First-principles data

According to PBEsol, tungsten bronze K2LaNb5O15 (remark: without LO-TO splitting) has a top zone-centre optical mode of 910 cm-1.